Calculated properties

compound	space group	case	functional	remark	result
P-substituted SiGe (F-43m, 0.926% P occupancy on the Si site, 2.2×10²⁰ cm⁻³)	-	ordered alloy, periodic array of neutral dopants, at the undoped r2SCAN lattice, no spin-orbit coupling	DFT (r2SCAN)	not checked against measurements	band velocity at E_F normalised to the undoped value after correction for band folding by the dopant array 0.97; spectral weight retained by the unfolded band at E_F 89 %; proportion of the band's wavefunction weight on P sites at E = E_F 3.3 %; Fermi-surface band character from the original atom on the dopant site, before substitution 0.4 %
first transition state in the aqueous cleavage of the Si-O bond of Si(OH)2F-OSiH3 (a cluster model of SiO2) by H2O2 (keeping its O-O bond)	-	3 further explicit waters, etchant at 1 mol/L, associative path; at this point: Si-O forms and H transfer	B3LYP-D4/C-PCM	-	length of the Si–O bond to the leaving group 1.640 Å; absolute value of the imaginary frequency 392 1/cm; interatomic distance r(Si-O) for the developing bond 1.949 Å; angle between the forming bond and the leaving-group bond 83 °
gas-phase silylation reaction BBr3 + SiH4 → BBr2SiH3 + HBr	-	-	CCSD(T)//ωB97X-D3(BJ)	not checked against measurements; its basis overbinds saddles with such heavy atoms, so the barrier is probably too low	enthalpic barrier at 298 K from infinitely separated reactants along the singlet reaction path 153.1 kJ/mol
gas-phase reaction AsH2(NiPr2) → AsH2 + NiPr2	-	-	a collision-limit estimate on ωB97M-V//PBE0-D3(BJ)	not checked against measurements	upper bound on log10(k∞/s⁻¹) at 200 °C -4.2; upper bound on log10(k∞/s⁻¹) at 300 °C -0.2; upper bound on log10(k∞/s⁻¹) at 400 °C 2.6
Si(100)-(2×1):H,OH (one of each per dimer, OH at the same end of every dimer in a row)	-	band of the antisymmetric C-H stretch of CH3 bonded to Si (6 modes per cell) at the reacting site after the step O-H* + SiMe3(NMe2) → O-SiMe3* + HNMe2, 1.2 nm² cell	r2SCAN+rVV10	the product may have lower forms	minimum harmonic wavenumber among the band's modes 3088 1/cm; highest harmonic frequency in the band 3108 1/cm
Ta(NMe2)5 adsorbed on 4H-SiC(0001), with one H on each top Si atom	-	coverage 1.02 per nm², intact	ωB97M-V//r2SCAN+rVV10	not checked against measurements	binding energy to the surface (negative if bound) -0.85 eV
clean copper (111) surface	-	reaction HexSH → C6H13S* + H* (by S-H scission; HexSH = hexanethiol), 0.88 nm² cell	RPBE//r2SCAN+rVV10	not checked against measurements	ΔE_r for forming the adsorbed products from the non-interacting reactants, with the surface annealed -0.03 eV
gas-phase dissociation CuCp(thf) → CuCp + THF	-	thf: tetrahydrofuran	PBE0-D3(BJ)//ωB97X-D3(BJ)	not checked against measurements	dissociation energy at 0 K 1.08 eV
TiSi2	Fddd, No. 70	substitutional lanthanum on the titanium site, rich limits set by the pure elements or spontaneous vacancies, ignoring other compounds	PBEsol on r2SCAN geometries	not checked against measurements	solution energy of La under Ti-rich conditions, relative to bulk La 4.58 eV; solution energy of La under Si-rich conditions, relative to bulk La 2.57 eV
wz-Al0.75Sc0.25N with a cation-site La concentration of 16.7%	-	(0001) film at +3% biaxial strain, one quasi-random Al28Sc12La8N48 cell	r2SCAN+rVV10	-	mean in-plane Born effective charge of Al (plane normal to c) 2.67 e; mean c-axis Born effective charge of Al 2.77 e; mean in-plane Born effective charge of La (plane normal to c) 3.87 e; mean c-axis Born effective charge of La 3.87 e; mean in-plane Born effective charge of Sc (plane normal to c) 3.04 e; mean c-axis Born effective charge of Sc 3.43 e
anatase TiO2 co-doped with 2 Ta on Ti and 2 N on O sites per 8 formula units	-	lowest arrangement found, stress-free, space group P2221	r2SCAN+rVV10	not checked against measurements	mean Ti–X distance (X = bonded atom) 1.956 Å; minimum bond length around Ti 1.912 Å; effective coordination number of Ti 5.9; largest Ti displacement magnitude u_max from ideal positions 0.12 Å; mean Ta–X distance (X = bonded atom) 1.996 Å; minimum bond length around Ta 1.943 Å
baddeleyite (ZrO2)	-	carbon–chlorine complex (C_O–Cl_O), charge +3, at a 3-fold site of O, C1 symmetry, local vibrational mode: the only one, mainly a stretch of O-C	RPBE at r2SCAN's lattice	its lab check passed, but had no case like this	mode frequency (harmonic) 874 1/cm